DFT results

Calculations on a (001)-oriented film of manganese silicide MnSi2 (approximately 15 Å thick, with Au on the outermost Si sites) with DFT (PBEsol) yield a vacuum work function of 4.89 eV.